{"formula": "C₁₀H₈N₂S", "sg": "P1̄", "xc": "r2SCAN+rVV10", "n(S 3p) per atom summed over filled states": 3.9, "occupied S 3p band center relative to the valence band maximum [eV]": -2.93}
{"formula": "YUPu₂N₄", "sg": "P2/m", "xc": "r²SCAN", "magnetization [T]": 1.00, "spin polarization at E_F [%]": 39}
{"formula": "MnV2Te4", "sg": "Fd-3m", "xc": "r2SCAN+rVV10", "Fermi-level density of states g(E_F) in the presence of SOC [per eV per atom]": 0.87}
{"formula": "Mg₅InSn₆", "sg": "Immm", "xc": "r²SCAN", "n(Sn 5p) per atom summed over filled states": 3.1, "band center ε_5p − E_F of occupied Sn states [eV]": -3.07}
{"formula": "SrAuGa₃", "sg": "Cmcm", "xc": "r²SCAN", "mean atoms-in-molecules (AIM) basin volume for Sr [Å^3]": 19.0, "mean atoms-in-molecules (AIM) basin volume for Au [Å^3]": 27.8, "mean atoms-in-molecules (AIM) basin volume for Ga [Å^3]": 19.5}
{"formula": "La₄Rh₂Au", "sg": "I4̄2d", "xc": "r²SCAN", "remark": "metallic, and in good metals electrons carry most of the heat", "B/G": 4.81, "longitudinal sound velocity [km/s]": 2.95, "shear wave velocity [km/s]": 1.19, "mean sound speed [km/s]": 1.35, "θ_D [K]": 133, "κ_L,min [W m-1 K-1]": 0.33}
{"formula": "RbCoRu₂O₈", "sg": "C2/m", "xc": "r²SCAN", "mean-field estimate of the ordering temperature [K]": 821, "Curie-Weiss temperature θ_CW [K]": 814}
{"formula": "CsNaSnF₆", "sg": "Pbcn", "xc": "r²SCAN", "hull distance [meV atom⁻¹]": 0.0, "E_coh [eV per atom]": 4.12, "D_calc [g/cm³]": 4.17, "SOC-corrected formation energy [eV per atom]": -2.977}
{"formula": "Y₅Rh₂In₄", "sg": "Pbam", "xc": "r²SCAN", "volume per atom [Å^3/atom]": 24.0}
{"formula": "Ni2PtCu", "sg": "I4/mmm", "xc": "r²SCAN", "volume-normalised absorption cross-section of a small spherical particle in water over 400–700 nm [μm²/μm³]": 15, "volume-normalised absorption cross-section of a small spherical particle in water over 700–1350 nm [μm²/μm³]": 3.1}
{"formula": "LiScIn₂Cl₆", "sg": "Fm3̄m", "xc": "HSE06", "calculated min. direct gap [eV]": 4.31, "calculated electronic band gap E_g with SOC included [eV]": 4.18}
{"formula": "Hf₂TiInB", "sg": "P4/mmm", "xc": "r²SCAN", "g(E_F) [per eV per atom]": 0.15}